First-principles data

According to HSE06, CuBO2 (space group I-42d, No. 122) has a calculated band gap of 2.90 eV.

According to r2SCAN+rVV10, Cs2As3 (space group Fmmm, No. 69) has an E_f of -0.59 eV atom⁻¹.